First-principles data

the Cd3Zn2S5 (100) surface (space group Imm2, no. 44) (7.9 Å thin film) was studied in DFT (r2SCAN), where its electron affinity equals 3.92 eV.
the LiAgC2 (11-20) surface (space group P-6m2, no. 187) (9.4 Å thin film) was studied in hybrid DFT (HSE06), where its electron affinity equals 4.01 eV.
the Sn2Se3 (001) surface (space group Pnma, no. 62) (14.3 Å thin film) was studied in DFT (r2SCAN), where its electron affinity equals 4.69 eV.
The (100) surface of AcHO2 (space group P21) (8.5 Å film) was studied in hybrid DFT (HSE06), where its electron affinity equals 1.06 eV.
A two-dimensional crystal of PtSe2Br2 (space group C2/m, no. 12) (2 monolayers) was studied in HLE17, where its electron affinity equals 7.01 eV.
A two-dimensional crystal of Sn3Ge2Se10 (space group C2/m, no. 12) (2 monolayers) was studied in HSE12, where its electron affinity equals 5.39 eV.
Within DFT-LDA, the (11-20) surface of KBiSeTe (space group R3m) (4.4 Å film) is found to have an electron affinity of 2.95 eV.
Within DFT (r2SCAN), the Cd5STe4 (11-20) surface (space group R3m, no. 160) (6.8 Å thin film) is found to have an electron affinity of 3.73 eV.
Within DFT (r2SCAN), the Rb2PdO2 (010) surface (space group Cmc2_1, no. 36) (16.8 Å thin film) is found to have an electron affinity of 1.25 eV.
Within MS-B86bl, the (010) surface of AgGeSiP3 (space group Cm) (7.5 Å film) is found to have an electron affinity of 4.88 eV.
A two-dimensional crystal of Hf2S3Se (space group P2_1/m, no. 11) (1L nanosheet) was studied in MGGAC (remark: doubtful), where its electron affinity equals 5.23 eV.
A sheet of CdCl2 (space group R-3m) (3 layers) was studied in PBEsol+D3(BJ), where its electron affinity equals 4.40 eV.
Within DFT (r2SCAN), the (11-20) surface of Sr2TeBr2 (space group P-3m1) (9.5 Å film) is found to have an electron affinity of 1.86 eV.
A (111) film of Fr2PtI6 (about 13 Å thick (on the ordered crystal's own axes)) was studied in DFT (r2SCAN), where its electron affinity equals 4.63 eV.
A Se substitutional on Te (SeTe) in a sheet of WTe2 (x_Se = 7.14%) was studied in hybrid DFT (HSE06) (remark: doubtful), where its electron affinity equals 3.49 eV.
A two-dimensional crystal of GeSbTe3 (space group R-3, no. 148) (1L nanosheet) was studied in r²SCAN+D3(BJ)-ATM, where its electron affinity equals 4.09 eV.
the Cs2UO4 (100) surface (space group I4/mmm, no. 139) (6.5 Å thin film) was studied in DFT (r2SCAN), where its electron affinity equals 2.57 eV.
Within EV93, a sheet of CaSb2O4 (space group C2/m) (2 layers) is found to have an electron affinity of 1.53 eV.
the KNaCd2Sb2 (11-20) surface (space group P-3m1, no. 164) (9.6 Å thin film) was studied in DFT (r2SCAN), where its electron affinity equals 2.93 eV.
the La2LuScO6 (11-20) surface (space group P-6m2, no. 187) (3.8 Å thin film) was studied in HISS, where its electron affinity equals 1.49 eV.
A two-dimensional crystal of MoSSe (space group Pmmn, no. 59) (2 monolayers) was studied in r²SCAN+D3(BJ), where its electron affinity equals 4.23 eV.
Within DFT (PBEsol), the Na2CdTiO4 (100) surface (space group I-4, no. 82) (5.1 Å thin film) is found to have an electron affinity of 2.69 eV.
the PbAl2ZrO6 (11-20) surface (space group P-3m1, no. 164) (3.4 Å thin film) was studied in r²SCAN+rVV10, where its electron affinity equals 2.37 eV.
Within DFT (PBEsol), the Li2TiO3 (010) surface (space group C2/c, no. 15) (4.3 Å thin film) is found to have an electron affinity of 3.85 eV.
A (10-10) film of Cs2LaAgI6 (about 7 Å thick, with Cl for the outermost I) was studied in DFT (PBEsol), where its electron affinity equals 2.19 eV.
Within DFT (PBEsol), the (001) surface of celestine (SrSO4) (space group Pnma) (10.3 Å film) is found to have an electron affinity of 1.71 eV.
Within DFT (PBEsol), the GeSiO4 (001) surface (space group P2_1/c, no. 14) (7.0 Å thin film) is found to have an electron affinity of 4.38 eV.
The (010) surface of SrY2Te4 (space group Cmcm) (14.2 Å film) was studied in DFT (r2SCAN), where its electron affinity equals 5.19 eV.
the Rb2AgPS4 (001) surface (space group P-1, no. 2) (10.1 Å thin film) was studied in hybrid DFT (HSE06), where its electron affinity equals 1.30 eV.
Within DFT (r2SCAN), a (110)-oriented slab of Ba2AuP (film thickness ~8 Å, plane indexed on the ordered lattice, As replacing the outermost P atoms) is found to have an electron affinity of 2.59 eV.
Within hybrid DFT (HSE06), the BaCa3Ge2 (010) surface (space group Pmc2_1, no. 26) (9.0 Å thin film) is found to have an electron affinity of 2.41 eV.
Within DFT (r2SCAN), the Cs2SnBr4I2 (100) surface (space group I4/mmm, no. 139) (11.9 Å thin film) is found to have an electron affinity of 5.13 eV.